Calculated properties

* amorphous In-Ga-Zn oxide (In:Ga:Zn = 2:1:3), O atom (neighbours Zn at 1.85 Å (which has 3 O), Zn at 1.93 Å (4 O), In at 2.07 Å (5 O); 3.37 Å from the defect) at an O vacancy (charge +2; the missing O was bonded to 1 Ga and 3 Zn; nearest metals Zn at 2.3 Å, Zn at 2.4 Å, Zn at 2.6 Å, Ga at 3.0 Å and Zn at 3.4 Å): r2SCAN (remark: such values missed their lab check; a learned potential made the glass) quadrupole coupling C_Q of ¹⁷O 4.58 MHz, field-gradient asymmetry η 0.33
* amorphous In-Ga-Zn oxide (In:Ga:Zn = 4:1:1), O atom (bonded to 4 In; 3.44 Å from the defect) at an O vacancy (charge 0; the missing O was bonded to 3 In and 2 Zn; nearest metals In at 1.5 Å, In at 2.3 Å, In at 2.4 Å, Zn at 2.4 Å and Zn at 2.5 Å): HSE06 on r2SCAN geometries (remark: such values missed their lab check; a learned potential made the glass) quadrupole coupling C_Q of ¹⁷O 2.56 MHz
* amorphous phase of In-Ga-Zn-O with 3:2:1 cation stoichiometry, O atom (bonded to 3 In and 1 Ga; 3.55 Å from the defect) at an O vacancy with two H 2.1 and 4.1 Å away (charge +2; as one H on metal and a hydroxyl; the missing O was bonded to 1 In and 2 Ga; the metals nearest to the vacant site are Ga at 2.4 Å, In at 2.5 Å, Ga at 2.6 Å, In at 3.2 Å and In at 3.3 Å): r2SCAN (remark: such values missed their lab check; a learned potential made the glass) quadrupole coupling C_Q of ¹⁷O 2.90 MHz, field-gradient asymmetry η 0.41
* amorphous In-Ga-Zn oxide (In:Ga:Zn = 3:1:2), O atom (bonded to 1 In and 2 Ga; 2.67 Å from the defect) at an O vacancy holding two H (charge 0; as two H on metals; the missing O was bonded to 1 In and 2 Zn; nearest metals Zn at 2.0 Å, In at 2.0 Å, Zn at 2.3 Å, In at 3.2 Å and Ga at 3.5 Å): LAK on r2SCAN geometries (remark: such values missed their lab check; a learned potential made the glass) quadrupole coupling C_Q of ¹⁷O 4.95 MHz
* gallium zinc oxide (amorphous, 2 Ga per 1 Zn), O atom (bonded to 2 Ga and 2 Zn; to 1 Ga and 2 Zn without the defect; 3.99 Å from the defect) at interstitial H (charge +1; as a hydroxyl; nearest metals Ga at 2.5 Å, Zn at 2.6 Å, Ga at 3.2 Å, Zn at 3.3 Å and Ga at 3.3 Å): r2SCAN (remark: such values missed their lab check; a learned potential made the glass; includes a lasting rearrangement of the glass) quadrupole coupling C_Q of ¹⁷O 3.13 MHz, field-gradient asymmetry η 0.78
* indium gallium oxide (amorphous, 1 In per 5 Ga), O atom (bonded to 1 In and 2 Ga; 3.66 Å from the defect) at an O vacancy (charge 0; the missing O was bonded to 1 In and 2 Ga; nearest metals Ga at 1.5 Å, Ga at 1.7 Å, In at 2.2 Å, Ga at 3.5 Å and Ga at 3.6 Å): HSE06 on r2SCAN geometries (remark: such values missed their lab check; a learned potential made the glass) quadrupole coupling C_Q of ¹⁷O 6.31 MHz
* glassy Ga2O3, O atom (neighbours Ga at 1.88 Å (which has 4 O), Ga at 1.90 Å (4 O), Ga at 1.94 Å (4 O); 2.56 Å from the defect) at an O vacancy (charge 0; the missing O was bonded to 3 Ga; nearest metals Ga at 1.4 Å, Ga at 1.8 Å, Ga at 2.2 Å, Ga at 2.8 Å and Ga at 3.0 Å): LAK on r2SCAN geometries (remark: such values missed their lab check; a learned potential made the glass) quadrupole coupling C_Q of ¹⁷O 6.10 MHz, field-gradient asymmetry η 0.15
* indium gallium oxide (amorphous, 1 In per 2 Ga), O atom (bonded to 3 Ga at 1.85 to 1.90 Å), undefected host, quenched structure no. 3: r2SCAN with semicore states (remark: such values missed their lab check; a learned potential made the glass) quadrupole coupling C_Q of ¹⁷O 5.81 MHz